Simulation summary

Within CCSD(T)//ωB97X-D3(BJ), the insertion reaction Zn(CH₃)₂ + SiF₂ → Zn(SiF₂CH₃)(CH₃) in the gas phase (remark: the same calculation in ωB97M-V missed its lab check on activation energies; its basis overbinds saddles with such heavy atoms, so the barrier is probably too low) is found to have an enthalpy of activation at 298 K (singlet pathway, from separated reactants) of -0.9 kJ/mol.
the gas-phase silylation ScCl3 + SiH4 → Sc(SiH3)Cl2 + HCl was studied in CCSD(T)//ωB97X-D3(BJ) (remark: not checked against measurements; the saddle lies below the separated products; its basis overbinds saddles with such heavy atoms, so the barrier is probably too low), where its enthalpy of activation at 298 K (singlet pathway, from separated reactants) equals 157.7 kJ/mol.
the gas-phase reaction ScEt3 → ScHEt2 + C2H4 was studied in CCSD(T)//PBE0-D3(BJ) (remark: not checked against measurements; the saddle lies below the separated products), where its enthalpy of activation at 298 K (one step) equals 75.9 kJ/mol.
the gas-phase reaction AlH2(OiPr) → AlH + iPrOH was studied in r²SCAN-D4//PBE0-D3(BJ) (remark: not checked against measurements), where its enthalpy of activation at 298 K (one step) equals 279.2 kJ/mol.